Simulation summary

Compound & Symmetry & System & Functional & VBM depth below vacuum [eV] \\
\hline
Sn2GeSi & R3m & (11-20) surface, 8.4 Å film, hydrogen-capped & PBE+D3(BJ) & 4.5 \\
TiSiN2O & Cc & (010) facet, film thickness 11.6 Å & PW91 & 5.0 \\